Calculated properties

According to BLYP, orthorhombic Ge2HfSi2Ti3 (Pmmm) has a DOS near EF (about ±0.2 eV) of 0.529 states/eV per atom. According to DFT (LDA), cubic nickel (Ni) (Im-3m) (at 2.5 GPa) has a DOS near EF (about ±0.2 eV) of 1.804 states/eV per atom and an average band velocity magnitude at EF of 2.952 10⁵ m/s. According to DFT (PBEsol), a sheet of ReSSe has a DOS near EF (about ±0.2 eV) of 0.540 states/eV per atom. According to DFT (PBE), cubic Nb-W-Mo compound NbWMo2 (Fm-3m) has a DOS near EF (about ±0.2 eV) of 0.480 states/eV per atom and an average band velocity magnitude at EF of 7.279 10⁵ m/s. At the PBE+D3(BJ) level, trigonal hafnium zirconium niobium sulfide (HfZrNbS6) (P3m1) (+1.2% biaxial strain in the (0001) plane) shows a DOS near EF (about ±0.2 eV) of 0.309 states/eV per atom, a strain energy of 2.904 meV atom⁻¹ and an average of the two in-plane principal stresses (tension taken as positive) of 1.978 GPa. According to DFT (r2SCAN), rutile vanadium(IV) oxide (P42/mnm) (-0.8% biaxial strain in the (100) plane) has a DOS near EF (about ±0.2 eV) of 0.426 states/eV per atom, a degree of spin polarisation around EF of 100 % and a highest spin magnetic moment among all atomic sites of 1.103 Bohr magnetons. At the DFT (r2SCAN) level, cubic niobium bismuth antimonide (Nb6BiSb) (Pm-3) (+3% shear strain between [001] and [110]) shows a DOS near EF (about ±0.2 eV) of 0.419 states/eV per atom, a strain energy of 3.642 meV atom⁻¹ and a stress in shear of 2.018 GPa. According to DFT (PBE), orthorhombic Ti-Mo compound TiMo (Cmmm) (-1% biaxial strain in the (001) plane) has a DOS near EF (about ±0.2 eV) of 1.266 states/eV per atom, an average band velocity magnitude at EF of 4.283 10⁵ m/s, a strain energy of 3.062 meV atom⁻¹ and an average of the two in-plane principal stresses (tension taken as positive) of -2.441 GPa.